Simulation summary

Within GGA-PBEsol, a V_Si⁰ center (site 1 of 3) in Si5C [I-4m2, No. 119] (Si-rich limit, 30-atom supercell) is found to have an E_f of 0.52 eV.

Within PET-OMAD-S (machine-learned potential), a neutral Ge vacancy (site 1 of 2) in 4H-Ge [P63/mmc] (72-atom cell, from the pure elements) is found to have an E_f of 1.91 eV.

An O_i⁰ center in Si2GeN4 [P2_1/m, No. 11] (28-atom supercell, referenced to the pure elements) was studied in GGA-PBEsol, where its E_f equals 1.22 eV.

A H_i⁰ center in ZrNb3C2N2 [P3m1, No. 156] (32-atom supercell, referenced to the pure elements) was studied in PET-MAD-S 1.6 (machine-learned potential), where its E_f equals 0.87 eV.

A V_Ta⁰ center in tantala (Ta2O5) [C2/m, No. 12] (O-rich limit, 28-atom supercell) was studied in GGA-PBE, where its E_f equals 8.11 eV.

Within GGA-PBE, a V_Ge⁰ center (next to 3 Ge and 1 Si) in SiGe [P2_1/m, No. 11] (biaxially strained by +2% in the (001) plane ({110} in cubic notation), cell of 64 atoms, germanium-rich conditions) (remark: doubtful: it includes the strain energy of another functional's geometry) is found to have an E_f of 2.74 eV.

A Bi_Mn⁰ center in KMnBi [P4/nmm, No. 129] (24-atom supercell, referenced to the pure elements) was studied in MACE-MPA-0 (machine-learned potential), where its E_f equals -0.20 eV.

Within GGA-PBEsol, a neutral Ni vacancy (next to 3 Cd, 2 Ni and 6 Ti) in TiNiCd [P-62m] (27-atom cell, from the pure elements) is found to have an E_f of 1.91 eV.

A V_S⁰ center (site 2 of 2) in sodium disulfide (NaS) [P31m, No. 157] (S-rich limit, 36-atom supercell) was studied in GGA-PBEsol, where its E_f equals 0.64 eV.

Within MACE-MPA-0 (machine-learned potential), a V_Sb⁰ center in Na3SbO3 [I-43m, No. 217] (28-atom supercell, referenced to the pure elements) is found to have an E_f of 7.06 eV.

Within GGA-PBEsol, a Se_Sb⁰ center (next to 3 Se) in a sheet of BiSb3Se3Te3 (20-atom supercell, referenced to the pure elements) is found to have an E_f of 1.15 eV.

A Sb_Te⁰ center (site 1 of 4) in PbSb4Te7 [P-3m1, No. 164] (36-atom supercell, referenced to the pure elements) was studied in rVV10, where its E_f equals 0.56 eV.

A Cd_i⁰ center in Mg2CdZn2O5 [Cm, No. 8] (30-atom supercell, referenced to the pure elements) was studied in LDA (remark: doubtful: it includes the strain energy of another functional's geometry), where its E_f equals 2.17 eV.

Within MACE-MPA-0 (machine-learned potential), a Nb_Si⁰ center (site 1 of 2) in TaNbSi2C4 [P3m1, No. 156] (32-atom supercell, referenced to the pure elements) is found to have an E_f of 0.58 eV.

Within rev-vdW-DF2, a Cu_i⁰ center in Zn3SSe2 [P3m1, No. 156] (24-atom supercell, referenced to the pure elements) (remark: doubtful: it includes the strain energy of another functional's geometry) is found to have an E_f of 2.43 eV.

A V_F⁰ center in chromium(III) fluoride (CrF3) [R-3c, No. 167] (F-rich limit, 32-atom supercell) was studied in GGA-PBE, where its E_f equals 4.48 eV.

An Al_Ga⁰ center (site 4 of 4) in Ga2Al2P3As [Pm, No. 6] (32-atom supercell, referenced to the pure elements) was studied in PBEsol+D3(BJ) (remark: doubtful: it includes the strain energy of another functional's geometry), where its E_f equals -0.26 eV.

A V_C⁰ center in Ti2InC MAX phase (32-atom supercell, referenced to the pure elements) was studied in GGA-PBEsol, where its E_f equals 3.41 eV.

An O_i⁰ center in strontium digallide (SrGa2) [P6/mmm, No. 191] (Sr-rich limit, 24-atom supercell) was studied in PBEsol+D3(BJ) (remark: doubtful: it includes the strain energy of another functional's geometry), where its E_f equals -3.38 eV.

A neutral O vacancy (site 4 of 5) in Cd2SiMoO7 [Cm] (33-atom cell, from the pure elements) was studied in GGA-PBE (remark: doubtful: it includes the strain energy of another functional's geometry), where its E_f equals 5.15 eV.

Within PET-OMat-S (machine-learned potential), a V_N⁰ center (next to 4 Hf and 2 Zr) in Hf3ZrC2N2 [Pm, No. 6] (32-atom supercell, referenced to the pure elements) is found to have an E_f of 3.41 eV.

Within GGA-PBEsol, an Al_Ga⁰ center (site 2 of 2) in Ga2AlN3 [Cmc2_1, No. 36] (24-atom supercell, referenced to the pure elements) is found to have an E_f of -1.76 eV.

Within GGA-PBEsol, a V_C⁰ center (site 1 of 2) in tin carbide (SnC) [P6_3mc, No. 186] (C-rich limit, 32-atom supercell) is found to have an E_f of 0.45 eV.

A N_i⁰ center in Co2NiSi6 [P-3m1, No. 164] (36-atom supercell, referenced to the pure elements) was studied in GGA-PBE (remark: doubtful), where its E_f equals 1.78 eV.

Within GGA-PBE, a neutral Se vacancy in zinc-blende CdSe [F-43m] (32-atom cell, Se-rich) is found to have an E_f of 2.72 eV.

A V_Cd⁰ center (next to 3 S and 1 Se) in Cd2SSe [P3m1, No. 156] (36-atom supercell, referenced to the pure elements) was studied in GGA-PBE (remark: doubtful: it includes the strain energy of another functional's geometry), where its E_f equals 3.39 eV.

Within r²SCAN, a neutral H interstitial in GaAs [Cmc21] (under +1% of biaxial strain in the (10-10) plane, 32-atom cell, As-rich) (remark: doubtful: it includes the strain energy of another functional's geometry) is found to have an E_f of 1.93 eV.

Within LDA, a neutral Sr vacancy in SrAlGe [P-6m2] (24-atom cell, from the pure elements) (remark: doubtful: it includes the strain energy of another functional's geometry) is found to have an E_f of 2.80 eV.

Within GGA-PBEsol, a V_Se⁰ center (site 4 of 4) in a sheet of TaMo3Se8 (36-atom supercell, referenced to the pure elements) is found to have an E_f of 2.66 eV.

Within r²SCAN, a neutral Al vacancy (next to 8 Al and 4 Co) in CoAl5 [P2/m] (36-atom cell, Al-rich) (remark: doubtful: it includes the strain energy of another functional's geometry) is found to have an E_f of 0.93 eV.

Within GGA-PBEsol, a Si_i⁰ center in CdZnSiO4 [I2_12_12_1, No. 24] (28-atom supercell, referenced to the pure elements) is found to have an E_f of 2.81 eV.

A V_Mg⁰ center in Sc2MgO4 [Fd-3m, No. 227] (28-atom supercell, referenced to the pure elements) was studied in r²SCAN (remark: doubtful: it includes the strain energy of another functional's geometry), where its E_f equals 9.81 eV.